Computed values

When CuAl3P2Te2 [P-4m2] is calculated with r²SCAN, the energy of formation is -0.55 eV/atom.

When TiW3 [#71] is calculated with OFR2, the density of states within about 0.2 eV of the Fermi level is 0.737 states/eV per atom and the mean Fermi velocity is 4.423 10⁵ m/s.

We ran HSE06 on CaSiF6 [#148] and found that its calculated smallest direct gap is 10.20 eV.

When Sr3CaCl8 [Pm-3m] is calculated with mBEEF, the volume is 28.5 Å³/atom.

We ran PBEsol on Al7N2P5 [R3m] (remark: doubtful: the gap is so narrow that the bands may be inverted) and found that its mean electron mass is 0.20 m_e.

When TaRu2Al [#225] (keeping the TaCo2Al lattice) is calculated with HSE06 (remark: without LO-TO splitting), the top optical phonon is 365 cm-1.

When YCuOS [P4/nmm] (at 5 GPa) is calculated with HSE06, the calculated band gap is 2.92 eV.

We ran N12 on Sr2ZnAsBi [#36] and found that its volume is 30.3 Å³/atom.

When Ta2W4Ti [#166] is calculated with PET-OMat-S (machine-learned potential), the shear modulus (Hill average) is 64.68 GPa, the Young's modulus (Hill average) is 177.3 GPa, the elastic constant C11 is 310.7 GPa, the elastic constant C12 is 185.7 GPa, the elastic constant C13 is 188.1 GPa and the elastic constant C33 is 314.8 GPa.

When Zn5NiO6 [#12] (+1.5% [100]/[010] shear strain) is calculated with PBEsol, the net moment is 0.17 μB/atom.

We ran B1WC on LiVCoAl [#216] (biaxial ε_∥ = +1.2%, (001) plane) and found that its calculated smallest direct gap is 1.497 eV, its energy relative to the unstrained cell is 2.842 meV/atom and its mean in-plane stress, positive in tension is 3.554 GPa.

When MgLuNO [#123] is calculated with r²SCAN, the elastic constant C13 is 93.14 GPa, the elastic constant C33 is 387.2 GPa, the elastic constant C44 is 139.0 GPa, the Poisson's ratio (Hill average) is 0.191, the longitudinal speed of sound in a polycrystal is 6.638 km/s and the transverse speed of sound in a polycrystal is 4.102 km/s.

Experimentally, unstrained CaO2 (I4/mmm) has a density of 3.23 g/cm³. When CaO2 [#63] (biaxial ε_∥ = -1.5%, (001) plane) is calculated with HSE06, the lattice constant a is 4.538 Å, the lattice constant b is 8.009 Å, the lattice constant c is 4.616 Å, the density is 2.854 g/cm³, the mean distance to the nearest neighbour is 1.765 Å and the shortest distance from Ca to its first shell of neighbours is 2.336 Å.

We ran HSE06 on Ta4RhAu3 [#139] and found that its lowest optical phonon at the zone centre (negative if imaginary) is 46.21 cm⁻¹.

When V2Al [Cmcm] (at 3 GPa) is calculated with r²SCAN, the lowest optical phonon at the zone centre (negative if imaginary) is 167.6 cm⁻¹.

We ran MACE-MPA-0 (machine-learned potential) on NbPt2 [I4/mmm] (remark: without LO-TO splitting) and found that its top optical phonon is 181 cm-1.

When Ag2CuSbTe4 [I-42m] (+2% uniaxial strain along [100], other dimensions held) is calculated with PET-OMAD-S (machine-learned potential), the lowest optical phonon at the zone centre (negative if imaginary) is 32.01 cm⁻¹.

When MgCu2SiS2TeSe [#1] is calculated with PBEsol, the transverse speed of sound in a polycrystal is 2.380 km/s and the elastic Debye temperature is 288.2 K.

When LiAg4Br5 [#87] is calculated with r²SCAN, the density is 5.870 g/cm³, the mean distance to the nearest neighbour is 2.822 Å, the lattice constant a is 9.088 Å, the lattice constant c is 5.739 Å and the mean distance from the Br site to its first shell of neighbours is 2.835 Å.

When ordered Cs1.5Na0.5Mo0.5W0.5O4 [#156] (biaxial ε_∥ = -0.5%, (0001) plane) is calculated with r²SCAN, the lattice constant a is 6.318 Å, the lattice constant c is 8.256 Å, the density is 4.827 g/cm³, the mean distance to the nearest neighbour is 2.093 Å, the shortest distance from Mo to its first shell of neighbours is 1.755 Å and the longest distance from Mo to its first shell of neighbours is 1.778 Å.

We ran PBEsol on PbZn3Hg2S5Se [#8] (remark: without LO-TO splitting) and found that its top optical phonon is 334 cm-1.

When C2ClNO [#2] is calculated with rVV10, the lowest optical phonon at the zone centre (negative if imaginary) is 58.28 cm⁻¹.

We ran HSE06 on Ba2SrIn2P4 [C2/m] and found that its mean distance from P to its nearest neighbour is 2.564 Å.

We ran r²SCAN on MgSnF6 [#225] and found that its energy of formation is -3.17 eV/atom.